DFT results

At the one-shot HSE06 on r2SCAN+rVV10 orbitals and geometries level, bulk polar orthorhombic (Pca21) Hf0.5Zr0.5O2 (remark: not checked against measurements) shows an energy relative to the bulk monoclinic (P21/c) phase of 66.1 meV per cation.